Calculated properties

When the reaction Mg-O + NH3 → Mg-NH2 + H-O of one molecule with one Mg-O bond in glassy CaMgSi2O6 (at one 1.99 Å bond picked as typical, with the attacked Mg bonded to 5 O, and the leaving O to 1 Si, 1 Mg and 1 Ca at angles of 101° and 114° to the bond, with the molecule beside it, before it reacts) is calculated with r2SCAN+rVV10 (remark: a learned potential made the glass; other bonds change too), the Mg(attacked)–O(leaving) distance is 2.01 Å, the distance of the molecule's nitrogen atom from the attacked magnesium atom is 3.30 Å, the N–H distance (N from the molecule, H the transferred atom) is 1.02 Å and the distance between the leaving O and the transferred H is 2.75 Å.